DFT results

| compound | symmetry | case | functional | result |
|---|---|---|---|---|
| WTiO4 | Cmmm | at 7.5 GPa | DFT (PBEsol) | longest Ti bond length in the first coordination shell 1.965 Å; (V − V0)/V0 -2.710 % |
| ZrTi2V2N5 | Immm, No. 71 | - | DFT (PBE) | longest Ti bond length in the first coordination shell 2.219 Å |
| TiWRu3Ni3 | Pmm2, No. 25 | biaxially strained by +4.5% in the (100) plane | DFT (PBE) | longest Ti bond length in the first coordination shell 2.833 Å; strain along the (100) plane normal -5.862 % |
| Ti3VSi2Ge2 | Pmmm, No. 47 | - | DFT (PBE) | longest Ti bond length in the first coordination shell 2.949 Å |
| TiWSi4 | F222, No. 22 | - | DFT (PBEsol) | longest Ti bond length in the first coordination shell 3.180 Å |
| TiSi | Cmmm, No. 65 | -0.8% uniaxial deformation along [001] | DFT (PBE) | longest Ti bond length in the first coordination shell 2.841 Å; average strain perpendicular to the loading direction 0.335 % |
| h-TiAl2 | - | +1% uniaxial deformation along [010] | DFT (PBE) | longest Ti bond length in the first coordination shell 3.034 Å; average strain perpendicular to the loading direction -0.221 % |
| HfTi2VS8 | Pmmm | +2% biaxial strain in the (100) plane | DFT (PBE) | longest Ti bond length in the first coordination shell 2.660 Å; strain along the (100) plane normal -1.794 % |
| ZrTiNbN3 | Imm2 | - | DFT (PBE) | longest Ti bond length in the first coordination shell 2.217 Å |
| Ba2ZrTiO6 | Pmm2, No. 25 | biaxially strained by +1% in the (001) plane | DFT (PBE) | longest Ti bond length in the first coordination shell 2.097 Å; strain along the (001) plane normal -0.769 % |
| HfNb2TiO8 | Pm, No. 6 | -1.2% uniaxial deformation along [100] | r2SCAN meta-GGA | longest Ti bond length in the first coordination shell 2.022 Å; average strain perpendicular to the loading direction 0.473 % |
| WTi3Si4 | Pmm2, No. 25 | biaxially strained by +0.5% in the (001) plane | DFT (PBE) | longest Ti bond length in the first coordination shell 3.026 Å; strain along the (001) plane normal -0.481 % |
| TiW3 | P2/m, No. 10 | -1.5% uniaxial deformation along [001] | DFT-LDA | longest Ti bond length in the first coordination shell 2.742 Å; average strain perpendicular to the loading direction 0.518 % |
| Bi2TiFeO6 | Amm2, No. 38 | - | DFT (PBE) | longest Ti bond length in the first coordination shell 1.910 Å |
| TiO2-II | Pbcn, No. 60 | -1% uniaxial deformation along [001] | DFT (PBEsol) | longest Ti bond length in the first coordination shell 2.092 Å; average strain perpendicular to the loading direction 0.336 % |
| HfTiSi2 | Pmc2_1, No. 26 | biaxially strained by -0.75% in the (001) plane | DFT (PBE) | longest Ti bond length in the first coordination shell 2.822 Å; strain along the (001) plane normal 0.667 % |
| TiTaCo2Al8 | Imm2 | +1% biaxial strain in the (001) plane | DFT (PBEsol) | longest Ti bond length in the first coordination shell 3.064 Å; strain along the (001) plane normal -0.803 % |
| Ti3VO8 | C2/m, No. 12 | biaxially strained by +1.5% in the (100) plane | DFT (PBEsol) | longest Ti bond length in the first coordination shell 1.984 Å; strain along the (100) plane normal -1.896 % |
| Ba2TiSnO6 | Pmm2, No. 25 | +0.8% uniaxial deformation along [001] | r2SCAN meta-GGA | longest Ti bond length in the first coordination shell 2.037 Å; average strain perpendicular to the loading direction -0.177 % |
| TiSiO4 | Cmmm, No. 65 | biaxially strained by +1% in the (001) plane | DFT (PBE) | longest Ti bond length in the first coordination shell 2.047 Å; strain along the (001) plane normal -0.542 % |
| TiCoNi2Al2 | Amm2, No. 38 | -1.6% uniaxial deformation along [010] | r2SCAN meta-GGA | longest Ti bond length in the first coordination shell 3.168 Å; average strain perpendicular to the loading direction 0.552 % |
| HfTiO4 | C2, No. 5 | biaxially strained by -1% in the (001) plane | DFT (PBEsol) | longest Ti bond length in the first coordination shell 2.014 Å; strain along the (001) plane normal 1.323 % |
| ZrTiO4 | Pmn2_1, No. 31 | - | DFT (PBEsol) | longest Ti bond length in the first coordination shell 1.995 Å |
| Hf2ZrTiO8 | Pmm2, No. 25 | at 10 GPa | DFT (PBE) | longest Ti bond length in the first coordination shell 1.984 Å; (V − V0)/V0 -5.161 % |